## Rh₂Ta [Cmmm, no. 65], (010) surface, 11.9 Å thin film
DFT-LDA results
remark: doubtful: it includes the strain energy of another functional's geometry
surface energy γ: 3.09 J m-2

## quaternary Heusler MnRhCoSn [F-43m], (110) surface, 4.3 Å film
DFT (PBEsol) results
surface energy γ: 1.78 J m-2

## ZrWCoSi2 [I-4m2], (100) surface, 7.5 Å film
HISS results
remark: doubtful: it includes the strain energy of another functional's geometry
surface energy γ: 2.56 J m-2

## RaTe [Fm-3m], (001) surface, 10.7 Å film
DFT (r2SCAN) results
surface energy γ: 0.27 J m-2

## Co3NiSiGe [Pmn21], (100) surface, 3.7 Å film
DFT (PBEsol) results
surface energy γ: 2.21 J m-2

## NbNiTa [Fddd, no. 70], (010) surface, 6.3 Å thin film
MACE-MPA-0 (machine-learned potential) results
surface energy γ: 2.34 J m-2

## AlCuRh₂ [Fm-3m, no. 225], (110) surface, 4.2 Å thin film
hybrid DFT (HSE06) results
remark: doubtful: it includes the strain energy of another functional's geometry
surface energy γ: 2.07 J m-2

## AlCa₂F₈ [C2/m, no. 12], (100) surface, 4.4 Å thin film
DFT (PBEsol) results
surface energy γ: 0.63 J m-2